L12 Ni3Cu, at 2 GPa
functional: PBEsol
remark: doubtful
magnetization M: 0.4 μB per atom